MnZnMg<sub>14</sub>O<sub>16</sub> in Pmmm, #47
functional: r2SCAN+U
mean phonon frequency (Mg): 343 cm-1
mean phonon frequency (Zn): 189 cm-1
mean phonon frequency (Mn): 228 cm-1
mean phonon frequency (O): 437 cm-1

tetragonal BaTiN2 in P4/nmm, #129, electrons in the conduction band
functional: r2SCAN+SOC
remark: The undoped crystal's own electrons and holes change the coefficient by 10 μV/K or more up to 10¹⁸ per cm³ at 900 K, and the second set's often at heavier doping and lower temperature too. Those values hang on the gap, and on giving electrons and holes the same relaxation time. r2SCAN usually makes a gap too narrow. HSE06 gives these bands a gap of 1.74 eV
Seebeck coefficient at 300 K (doping 1e+18 per cm³): -457 μV/K
Seebeck coefficient at 300 K (doping 1e+19 per cm³): -259 μV/K
Seebeck coefficient at 300 K (doping 1e+20 per cm³): -76 μV/K